Simulation summary

Task: estimate the r2SCAN result for a dilute Al solute in Y4C5 (yttrium carbide) (space group No. 55) (remark: it replaces C; with a chemical potential of -0.58 eV for the replaced atom).
Answer: heat of solution ΔH_sol from the pure element 1.53 eV

Task: estimate the r2SCAN+rVV10 result for a dilute Si solute in molybdenum ditelluride (MoTe2) (space group No. 11) (remark: it replaces Te; with a chemical potential of -0.29 eV for the replaced atom).
Answer: heat of solution ΔH_sol from the pure element 0.63 eV

Task: estimate the r2SCAN result for a dilute Sb solute in Cu2MnAl Heusler alloy (remark: it replaces Al; with a chemical potential of -0.54 eV for the replaced atom).
Answer: heat of solution ΔH_sol from the pure element 0.80 eV

Q: What does r2SCAN give for a dilute Pt solute in Ti3Se4 (space group C2/m) (remark: it replaces Se; with a chemical potential of -1.81 eV for the replaced atom)?
A: The heat of solution ΔH_sol from the pure element is 0.08 eV.